We ran r2SCAN on Co7Pt (space group Fm-3m) and found that its density is 10.90 g/cm³, its energy above competing phases is 49 meV/atom, its cohesive energy is 4.85 eV/atom and its states at Fermi level is 0.81 per eV per atom.

We ran r2SCAN on AuO (space group Pbcn) and found that its net magnetic moment is 0.00 μB/atom.

When BaRe2Os2Si4 (space group C2/m) is calculated with BEEF-vdW, the volume is 17.9 Å³/atom.

We ran r2SCAN on Hf2Ta4V7 (space group R-3m) (remark: the magnetic order is undecided) and found that its net magnetic moment is 0.03 μB/atom.

When Hg2TlAs2 (space group R-3m) is calculated with rev-vdW-DF2, the computed band gap is 0.00 eV.

We ran r2SCAN on RbNbO3 (space group Fd-3m) and found that its formation energy is -2.69 eV/atom.

We ran HSE06 on CaHf2O5 (space group P212121) (no spin) and found that its computed least direct gap is 5.56 eV and its density is 8.77 g/cm³.

We ran Boltzmann equation in PET-MAD, on a structure that the potential relaxed and DFT didn't, with Sn's mass set to 178.5 on HfSnO4 (space group Cmmm) (temperature: 300, grain: 20, mass of: Sn, mass: 178.5) and found that its share of the lattice thermal conductivity that is tunnelling between modes at 300 K by the Boltzmann equation in a learned potential, with one element's mass changed is 1.00 %, its share of the heat-carrying phonons' scattering that is by four-phonon collisions at 300 K by the Boltzmann equation in a learned potential, with one element's mass changed is 4.0 %, its free path beyond which half of the heat is carried at 300 K by the Boltzmann equation in a learned potential, with one element's mass changed is 67.0 nm, its lattice thermal conductivity along a at 300 K by the Boltzmann equation in a learned potential, with one element's mass changed is 26.67 W/(m K), its lattice thermal conductivity along b at 300 K by the Boltzmann equation in a learned potential, with one element's mass changed is 27.06 W/(m K) and its lattice thermal conductivity along c at 300 K by the Boltzmann equation in a learned potential, with one element's mass changed is 43.78 W/(m K).

We ran r2SCAN+rVV10 on Rb3Cu5Se5 (space group Cmcm) and found that its volume is 29.3 Å³/atom.

We ran r2SCAN+U on La2Cu2O5 (space group C2/c) (temperature: 300) and found that its share of the heat-carrying phonons' scattering that is by four-phonon collisions at 300 K by the Boltzmann equation in r2SCAN+U is 13.6 % and its free path beyond which half of the heat is carried at 300 K by the Boltzmann equation in r2SCAN+U is 12.5 nm.

We ran r2SCAN on NaSr6Mg23 (space group Fm-3m) and found that its volume is 28.4 Å³/atom.

We ran Ziman's formula (on r2SCAN's electron-phonon coupling, with PBEsol's spin-orbit correction) on La2AsTe (space group P4/mmm) (spin-orbit: if heavy) and found that its rise of the phonon-limited resistivity with temperature at 300 K in r2SCAN, with any correction for spin-orbit coupling is 0.349 % per K.

When Ba6Sn2NBr (space group P2_1/c) is calculated with r2SCAN, the shear modulus is 14 GPa and the Young's modulus is 35 GPa.

We ran r2SCAN on AcHO (space group F-43m) and found that its volume is 17.1 Å³/atom.

We ran r2SCAN on Ti10O13N3 (space group Cm) and found that its bulk modulus is 180 GPa.

When AgAuO3 (space group C2) is calculated with r2SCAN+rVV10, the shear modulus is 42 GPa and the Young's modulus is 112 GPa.

We ran r2SCAN on RuBe3 (space group Pnma) and found that its density is 5.90 g/cm³, its energy above competing phases is 56 meV/atom and its cohesive energy is 4.77 eV/atom.

When HfTiO4 (space group Pbcn) is calculated with Meep, on r2SCAN with the gap of HSE06, the efficiency of a flat lens's zone at 365 nm is 85 %.

We ran r2SCAN+rVV10 on MgHgO2 (space group R-3m) and found that its density is 8.12 g/cm³, its energy above competing phases is 1 meV/atom and its cohesive energy is 3.80 eV/atom.

We ran r2SCAN+rVV10 on Ba3MgTe2S3 (space group P6_3/m) and found that its density is 4.82 g/cm³, its energy above competing phases is 26 meV/atom and its cohesive energy is 4.44 eV/atom.

When Cs9Sc(BO3)4 (space group C2) is calculated with r2SCAN, the computed band gap is 2.47 eV.

We ran Boltzmann equation in r2SCAN, with Mo's mass set to 183.8 on Y2Mo3O12 (space group C2/c) (temperature: 300, mass of: Mo, mass: 183.8) and found that its share of the lattice thermal conductivity that is tunnelling between modes at 300 K by the Boltzmann equation in r2SCAN, with one element's mass changed is 43.06 %, its share of the heat-carrying phonons' scattering that is by four-phonon collisions at 300 K by the Boltzmann equation in r2SCAN, with one element's mass changed is 14.4 %, its free path beyond which half of the heat is carried at 300 K by the Boltzmann equation in r2SCAN, with one element's mass changed is 3.4 nm, its lattice thermal conductivity along a at 300 K by the Boltzmann equation in r2SCAN, with one element's mass changed is 1.21 W/(m K), its lattice thermal conductivity along b at 300 K by the Boltzmann equation in r2SCAN, with one element's mass changed is 1.19 W/(m K) and its lattice thermal conductivity along c at 300 K by the Boltzmann equation in r2SCAN, with one element's mass changed is 1.05 W/(m K).

When CuInSi2P4 (space group I-42m) is calculated with HSE06+D3, the formation energy is -0.21 eV/atom.

When GaAl2BO6 (space group Pna21) is calculated with HSE06, the computed band gap is 6.38 eV.

In the lab, HgTe (F-43m) shows a formation enthalpy of -0.165 eV/atom (298 K). When HgTe (space group P-3m1) is calculated with r2SCAN+rVV10, the formation energy is -0.06 eV/atom.

We ran r2SCAN on Ag2InAlTe4 (space group I-4) and found that its density is 5.56 g/cm³, its energy above competing phases is 0 meV/atom and its cohesive energy is 3.01 eV/atom.

We ran r2SCAN+rVV10 on the Ag2Bi4WO10 (100) surface (space group Pc) and found that its surface energy is 0.94 J/m2.

When PdSi3P4 (space group Pmn2_1) is calculated with r2SCAN, the volume is 18.2 Å³/atom.

When Zn4NiS5 (space group C2) is calculated with HSE06, the computed band gap is 2.08 eV.

We ran r2SCAN on AcCdPO (space group R-3m) and found that its bulk modulus is 82 GPa.

We ran r2SCAN on KNaIn2O4 (space group R-3m) and found that its shear modulus is 59 GPa and its Young's modulus is 148 GPa.

We ran r2SCAN on AcCu2Al3 (space group P6/mmm) and found that its formation energy is -0.41 eV/atom.